DFT results

r²SCAN+rVV10 gives Ru₇Ta₄CsGe₂As₄ (space group I4̄m2) a formation energy per atom of -0.37 eV per atom.
LDA predicts that MoCrB₂ (molybdenum chromium boride) (space group I4₁md) has a formation energy per atom of -0.53 eV per atom.
r2SCAN gives TbFeSi (space group P4/nmm) a formation energy per atom of -0.55 eV per atom.
HSE06 predicts that BiNb₇Mo₄O₃₂ (bismuth niobium molybdenum oxide) (space group P1) has a formation energy per atom of -2.25 eV per atom.
r²SCANh predicts that Rb4La4Ta7ReO28 (space group Cm) has a formation energy per atom of -3.10 eV per atom.
r2SCAN gives Sc₂YCaSiAs (space group P4/nmm) a formation energy per atom of -0.94 eV per atom.
HSE06 predicts that MnGeN2 (space group Pna21) has a formation energy per atom of -0.38 eV per atom.
r²SCAN+rVV10 predicts that TbScBr₃ (terbium scandium bromide) (space group Pbam) has a formation energy per atom of -1.69 eV per atom.
r²SCAN+rVV10 predicts that CuBe₂GaTe₄ (copper beryllium gallium telluride) (space group I4̄2m) has a formation energy per atom of -0.37 eV per atom.
r2SCAN predicts that ThSiC₂ (space group Pbca) has a formation energy per atom of -0.12 eV per atom.
r2SCAN predicts that WCsO₃F (space group P6̄) has a formation energy per atom of -2.60 eV per atom.
r²SCAN+rVV10 predicts that InTaSe₂ (indium tantalum selenide) (space group P6̄m2) has a formation energy per atom of -0.74 eV per atom.
r2SCAN gives Ti₂TcAl intermetallic (space group P4/mmm) a formation energy per atom of -0.57 eV per atom.
r²SCAN+rVV10 predicts that MgSiP₂ (space group Pna2₁) has a formation energy per atom of -0.51 eV per atom.
r2SCAN predicts that AlGaYNdO₆ (space group P1̄) has a formation energy per atom of -3.27 eV per atom.
r²SCAN+rVV10 predicts that Sc₉Ba₁₇Li₉KGe₁₂Si₆ (space group Pmm2) has a formation energy per atom of -0.64 eV per atom.
r2SCAN gives LiAlTa2Nb2O12 (space group C2/m) a formation energy per atom of -2.98 eV per atom.
r2SCAN predicts that hexacelsian (Al₂BaSi₂O₈) (space group P3̄) has a formation energy per atom of -3.27 eV per atom. As measured, Al2BaSi2O8 (phase not stated) has a formation enthalpy of -4222.1 kJ/mol (298 K).
r2SCAN gives SrSc2AsS2 (space group P-3m1) a formation energy per atom of -2.03 eV per atom.
r²SCAN+rVV10 predicts that Cs₃CuWS₅ (cesium copper tungsten sulfide) (space group P2₁/m) has a formation energy per atom of -1.08 eV per atom.
r2SCAN gives RhPtSb (space group Pnma) a formation energy per atom of -0.31 eV per atom.
r2SCAN gives CrO₂ (chromium oxide) (space group Pa3̄) a formation energy per atom of -2.02 eV per atom. Experimentally, CrO2 (P42/mnm) has a formation enthalpy of -598 kJ/mol (298 K).
r2SCAN predicts that Pt₄Cu₂ZnAl intermetallic (space group P4/mmm) has a formation energy per atom of -0.60 eV per atom.
r2SCAN predicts that Ti₄₇CuGe₄₈ (titanium copper germanide) (space group Pm) has a formation energy per atom of -0.60 eV per atom.